First-principles data

formula & space group & case & method & result \\
\hline
SrB2HfO6 & R-3c & - & SevenNet-l3i5 (machine-learned potential) & softest optical mode frequency at q = 0 (negative if unstable) 47.60 cm-1 \\
AgGa₂LiSe₄ & I4̄ & - & SG4 & hole conductivity effective mass (directional harmonic mean) 0.388 m_e \\
AsAu₂PSe₈ & P1 & - & LDA & enthalpy of formation 0.05 eV atom⁻¹ \\
BaPdZn₂ & R3̄m & ε_biax = +1.2% in the (0001) plane & HSE12s+SOC & electronic DOS in a window of about ±0.2 eV centered on the Fermi energy 0.544 states/eV per atom; average vF 5.658 10⁵ m/s; ΔE vs. the undeformed cell 2.460 meV/atom; average in-plane stress (tensile positive) 1.431 GPa \\
SrZn2Bi2 & P-3m1 & - & r²SCAN & theoretical band-gap energy 0.00 eV \\
BaAu5Zn & I-4m2 & - & HSE12s+SOC & theoretical band-gap energy 0.00 eV \\
AuGa₃Ni₄ & P4/mmm & - & PBEsol & elastic constant C33 205.8 GPa; elastic constant C44 84.88 GPa; Poisson's ratio (Voigt–Reuss–Hill average) 0.386; polycrystalline longitudinal sound velocity 4.736 km/s; polycrystalline transverse sound velocity 2.044 km/s; elastic Debye temperature θD 297.5 K \\
Ti4MoWC4 & Pm & +0.75% biaxial strain in the (001) plane & optB86b-vdW & electronic DOS in a window of about ±0.2 eV centered on the Fermi energy 0.406 states/eV per atom \\